First-principles data

formula & system & theory & remark & result \\
\hline
AlN & C_Al, charge -2, spin 1/2, about Cs symmetry, nucleus: Al with 4 N at 1.86 to 1.90 Å, 2.95 Å from the atom with the most spin, mean of 2 alike & HSE06 & this charge is never the stable one; the isotropic part lacks core polarization & isotropic ²⁷Al hyperfine coupling a 18.0 MHz; axial ²⁷Al hyperfine coupling b (A∥ = a + 2b) 2.07 MHz \\
body-centered cubic K & at the r2SCAN equilibrium geometry & r2SCAN & - & ballistic conductance per area (across the (001) plane) 0.328 ×10¹⁵ S/m²; ballistic conductance per area (across the (110) plane) 0.327 ×10¹⁵ S/m²; ballistic conductance per area (across the (111) plane) 0.327 ×10¹⁵ S/m² \\
O at the Σ11 symmetric tilt grain boundary of bcc Mo with boundary plane (113) and tilt axis [1-10] & 1 solute atom per 0.99 nm² & r2SCAN & not checked against measurements & free-surface segregation energy from an interstitial site in bulk Mo (negative if bound) (solute left where the cleavage finds it) -3.95 eV \\
cubic In₂O₃ & Co_In, charge +1, spin 1/2, on the In site with 6 O at a mean 2.18 Å, about S6 symmetry, nucleus: O with 4 In at 2.11 to 2.24 Å, 4.02 Å from the atom with the most spin, mean of 6 alike & HSE06 & - & isotropic ¹⁷O hyperfine coupling a -0.85 MHz; axial ¹⁷O hyperfine coupling b (A∥ = a + 2b) -0.41 MHz; quadrupole coupling eQVzz/h of ¹⁷O 1.73 MHz; field-gradient asymmetry η 0.60; net spin on the atom (in its Voronoi cell) 0.000 electrons \\